Calculated properties

Compound  Space group  Theory  Softest optical mode frequency at q = 0 (negative if unstable) [cm^-1]
In1 Rb1 Se1  Cmcm  vdW-DF2  26.28